Simulation summary

formula	symmetry	theory	average DOS within approximately ±0.4 eV of the Fermi level [states/eV per atom]	Hill-averaged shear modulus GH [GPa]	Young's modulus E in the Hill approximation [GPa]	c11 [GPa]	c12 [GPa]	c13 [GPa]
TiMo3N4	P-3m1	DFT (LDA)	0.389	231.1	575.0	634.9	224.8	214.2